Calculated properties

GeSiO4 (C2); PBEsol+U (remark: doubtful); direction-averaged hole mass m<sub>h</sub> (harmonic mean): 3.323 m_0
LiScO<sub>2</sub> (lithium scandate) (I4<sub>1</sub>/amd, No. 141); vdW-DF; direction-averaged hole mass m<sub>h</sub> (harmonic mean): 1.506 m_0
Cd4SSeTe2 (Pm), at 1.5 GPa; DFT (LDA); direction-averaged hole mass m<sub>h</sub> (harmonic mean): 0.417 m_0
Pb<sub>2</sub>ZrTiO<sub>6</sub> (PZT 50/50) (P4/mmm, No. 123); mBJ; direction-averaged hole mass m<sub>h</sub> (harmonic mean): 0.564 m_0
Mo<sub>2</sub>SSe<sub>2</sub>Te (Cm, No. 8), uniaxially strained by +1.2% along [001]; PBE+D3(BJ); direction-averaged hole mass m<sub>h</sub> (harmonic mean): 1.008 m_0; E<sub>strain</sub>: 1.442 meV atom⁻¹; uniaxial stress σ (positive in tension): 2.002 GPa
antifluorite K2Se (Fm-3m); DFT (LDA) (remark: doubtful); direction-averaged hole mass m<sub>h</sub> (harmonic mean): 2.733 m_0
CaB2PtO6 (R-3), +1% biaxial strain in the (10-10) plane; DFT-PBE (remark: doubtful); direction-averaged hole mass m<sub>h</sub> (harmonic mean): 2.348 m_0
MgZn<sub>7</sub>S<sub>6</sub>Se<sub>2</sub> (P3m1, No. 156); DFT-r2SCAN; direction-averaged hole mass m<sub>h</sub> (harmonic mean): 0.454 m_0
Pb<sub>2</sub>HfTiO<sub>6</sub> (P4mm, No. 99), -2% (001) biaxial strain; DFT-PBEsol; direction-averaged hole mass m<sub>h</sub> (harmonic mean): 0.485 m_0; E<sub>strain</sub>: 7.489 meV atom⁻¹; mean biaxial stress (tension positive): -4.123 GPa
K2LiBiCl6 (P4/mmm); DFT (LDA); direction-averaged hole mass m<sub>h</sub> (harmonic mean): 0.183 m_0
Sr<sub>2</sub>HfZrO<sub>6</sub> (I4/m, No. 87), -1.5% biaxial (001) strain at constant perpendicular cell length; DFT-PBE (remark: doubtful); direction-averaged hole mass m<sub>h</sub> (harmonic mean): 2.529 m_0
SnBrI, free-standing 2D crystal, same cell size and shape as PbBrI; DFT-r2SCAN (remark: doubtful); direction-averaged hole mass m<sub>h</sub> (harmonic mean): 1.818 m_0